Formula, Symmetry, Method, N(E) within ~0.4 eV of E_F [states/eV per atom]
Ba2AgO4, Fmmm, r2SCAN meta-GGA, 0.255